First-principles data

Task: estimate the DFT-HSE06 result for CaBi (space group P4/mmm).
Answer: DOS within ~0.2 eV of E<sub>F</sub> 0.307 states/eV per atom and average electron speed at the Fermi level 12.82 10⁵ m/s

Q: What does DFT (LDA) give for a (001) film of Sr5Sn2 (about 8 Å thick)?
A: The DOS within ~0.2 eV of E<sub>F</sub> is 0.702 states/eV per atom.

Task: estimate the WC result for the (100) Co<sub>2</sub>PtNi surface (space group I4/mmm) (film 5.4 angstroms in thickness).
Answer: DOS within ~0.2 eV of E<sub>F</sub> 1.660 states/eV per atom, electron spin polarization in an energy window around E<sub>F</sub> -77.35 % and largest local spin magnetic moment μ<sub>spin</sub> 1.998 μB

Task: estimate the mBEEF result for the (11-20) Cr<sub>3</sub>N surface (space group P6<sub>3</sub>22) (film 11.5 angstroms in thickness).
Answer: DOS within ~0.2 eV of E<sub>F</sub> 0.905 states/eV per atom